DFT results

## ThIrSi$_{3}$(100) surface (I4mm, #107), 4.2 Å thick film
r2SCAN results
average nearest-neighbor distance ⟨d$_{NN}$⟩: 2.535 Å
film thickness t from the outermost nuclear positions: 2.421 Å
separation of the closest pair of atoms: 2.384 Å

## BaVS3, (110) film, about 11 Å thick, with Te for the outermost S
PBEsol results
average nearest-neighbor distance ⟨d$_{NN}$⟩: 2.471 Å
out-of-plane distance between the outermost atoms: 10.47 Å
first-neighbor distance from a substitutional site to the film's host atoms: 2.620 Å

## Ti$_{5}$WGe$_{2}$Si$_{2}$(010) surface (Cmmm, #65), 6.5 Å thick film
r2SCAN results
average nearest-neighbor distance ⟨d$_{NN}$⟩: 2.644 Å
film thickness t from the outermost nuclear positions: 4.411 Å
separation of the closest pair of atoms: 2.595 Å

## Ti$_{2}$RuNi$_{2}$Al$_{5}$(110) surface (P4/mmm, #123), 8.2 Å thick film
r2SCAN results
average nearest-neighbor distance ⟨d$_{NN}$⟩: 2.531 Å
film thickness t from the outermost nuclear positions: 6.409 Å
separation of the closest pair of atoms: 2.365 Å

## MgCoB (P4/nmm), (100) surface, 10.5 Å film
r2SCAN results
average nearest-neighbor distance ⟨d$_{NN}$⟩: 2.175 Å
film thickness t from the outermost nuclear positions: 8.806 Å
separation of the closest pair of atoms: 1.924 Å

## Mg$_{2}$Rh(10$\bar{1}$0) surface (P$\bar{6}$2m, #189), 19.4 Å thick film
r2SCAN results
average nearest-neighbor distance ⟨d$_{NN}$⟩: 2.646 Å
film thickness t from the outermost nuclear positions: 17.73 Å
separation of the closest pair of atoms: 2.572 Å

## Ge$_{2}$PtSe$_{2}$Te$_{2}$ (C2/m, #12), atomically thin sheet, 2 monolayers
HSE06+D3 results
average nearest-neighbor distance ⟨d$_{NN}$⟩: 2.507 Å
out-of-plane distance between the outermost atoms: 14.61 Å
mean layer spacing: 8.383 Å

## Zr3RhCo2Ga3, (10-10) film, about 12 Å thick (on the ordered crystal's own axes), with Fe for the outermost Co
PBEsol results
average nearest-neighbor distance ⟨d$_{NN}$⟩: 2.526 Å
out-of-plane distance between the outermost atoms: 10.46 Å
first-neighbor distance from a substitutional site to the film's host atoms: 2.464 Å

## Y$_{2}$Cu$_{2}$GeSn(11$\bar{2}$0) surface (P3m1, #156), 8.7 Å thick film
r2SCAN results
average nearest-neighbor distance ⟨d$_{NN}$⟩: 2.628 Å
film thickness t from the outermost nuclear positions: 7.141 Å
separation of the closest pair of atoms: 2.497 Å

## Ba$_{2}$AgCu(11$\bar{2}$0) surface (R3m, #160), 9.2 Å thick film
r2SCAN results
average nearest-neighbor distance ⟨d$_{NN}$⟩: 2.952 Å
film thickness t from the outermost nuclear positions: 6.884 Å
separation of the closest pair of atoms: 2.591 Å

## SrAg3Ga2 (C2/m), (110) surface, 4.1 Å film
r2SCAN results
average nearest-neighbor distance ⟨d$_{NN}$⟩: 2.715 Å
film thickness t from the outermost nuclear positions: 2.840 Å
separation of the closest pair of atoms: 2.596 Å

## Au$_{5}$Ag$_{4}$Zn(101) surface (P4/mmm, #123), 11.4 Å thick film
r2SCAN results
average nearest-neighbor distance ⟨d$_{NN}$⟩: 2.767 Å
film thickness t from the outermost nuclear positions: 10.96 Å
separation of the closest pair of atoms: 2.579 Å

## Ca$_{2}$CdBi$_{2}$(100) surface (Cmc2$_{1}$, #36), 9.5 Å thick film
PBEsol results
average nearest-neighbor distance ⟨d$_{NN}$⟩: 2.991 Å
film thickness t from the outermost nuclear positions: 7.737 Å
separation of the closest pair of atoms: 2.869 Å

## Cd5HgO6 (C2/m), (010) surface, 15.0 Å film
r2SCAN results
average nearest-neighbor distance ⟨d$_{NN}$⟩: 2.299 Å
film thickness t from the outermost nuclear positions: 13.24 Å
separation of the closest pair of atoms: 2.264 Å

## Sc$_{2}$As(001) surface (P4/nmm, #129), 14.8 Å thick film
r2SCAN results
average nearest-neighbor distance ⟨d$_{NN}$⟩: 2.804 Å
film thickness t from the outermost nuclear positions: 12.47 Å
separation of the closest pair of atoms: 2.748 Å

## Pb3S2I2 (C2/m), (001) surface, 16.2 Å film
HSE06 results
average nearest-neighbor distance ⟨d$_{NN}$⟩: 2.892 Å
film thickness t from the outermost nuclear positions: 14.38 Å
separation of the closest pair of atoms: 2.678 Å

## Cs$_{4}$PtO$_{4}$, (010) slab, about 13 Å thick, orientation given in the ordered crystal's axes, with selenium in place of the outermost oxygen
PBEsol results
average nearest-neighbor distance ⟨d$_{NN}$⟩: 2.396 Å
out-of-plane distance between the outermost atoms: 14.00 Å
first-neighbor distance from a substitutional site to the film's host atoms: 2.488 Å

## La3Ag4Sn2Ge2 (C2/m), (110) surface, 19.4 Å film
r2SCAN results
average nearest-neighbor distance ⟨d$_{NN}$⟩: 2.829 Å
film thickness t from the outermost nuclear positions: 17.90 Å
separation of the closest pair of atoms: 2.563 Å

## TaIr5 (Cmmm), (010) surface, 17.4 Å film
r2SCAN results
average nearest-neighbor distance ⟨d$_{NN}$⟩: 2.683 Å
film thickness t from the outermost nuclear positions: 15.31 Å
separation of the closest pair of atoms: 2.633 Å

## Cs2MnF2Cl4 (I4/mmm), (100) surface, 6.9 Å film
HSE06 results
average nearest-neighbor distance ⟨d$_{NN}$⟩: 2.311 Å
film thickness t from the outermost nuclear positions: 6.151 Å
separation of the closest pair of atoms: 1.794 Å

## MoCo$_{2}$Pt(100) surface (I$\bar{4}$m2, #119), 3.7 Å thick film
r2SCAN results
average nearest-neighbor distance ⟨d$_{NN}$⟩: 2.528 Å
film thickness t from the outermost nuclear positions: 1.855 Å
separation of the closest pair of atoms: 2.508 Å

## BaPtTeO$_{6}$(11$\bar{2}$0) surface (P312, #149), 10.5 Å thick film
HSE06 results
average nearest-neighbor distance ⟨d$_{NN}$⟩: 1.984 Å
film thickness t from the outermost nuclear positions: 9.887 Å
separation of the closest pair of atoms: 1.794 Å

## GdRuO4 (P21/c), (001) surface, 3.6 Å film
PBEsol results
remark: not the ground state
average nearest-neighbor distance ⟨d$_{NN}$⟩: 1.910 Å
film thickness t from the outermost nuclear positions: 3.159 Å
separation of the closest pair of atoms: 1.795 Å

## TiWNi$_{2}$Si$_{2}$(010) surface (P2$_{1}$/m, #11), 3.6 Å thick film
r2SCAN results
average nearest-neighbor distance ⟨d$_{NN}$⟩: 2.345 Å
film thickness t from the outermost nuclear positions: 2.369 Å
separation of the closest pair of atoms: 2.280 Å